DFT results

| Crystal | Space group | Case | Functional | Remark | Surface formation energy [J/m2] |
|---|---|---|---|---|---|
| Ta5GeB2 | I4/mcm | (110) surface | r2SCAN | - | 3.14 |
| (121)-oriented Ca3SiO surface | #62 | - | r2SCAN | - | 0.86 |
| (001)-oriented HgAsO3I surface | #2 | - | r2SCAN+rVV10 | - | 0.09 |
| (110)-oriented Ca3TiO5 surface | #123 | - | r2SCAN | may be polar | 1.93 |
| TaIr7 | P-6m2 | (10-10) surface | r2SCAN | - | 2.80 |
| Nb2Au2Hg7Pb5S4 | Pm | (001) surface, another cut | r2SCAN | - | 0.28 |
| (311)-oriented Os2TaIn surface | #225 | - | r2SCAN | - | 2.78 |
| (110)-oriented α-magnesium diphosphate surface | - | - | r2SCAN | - | 0.70 |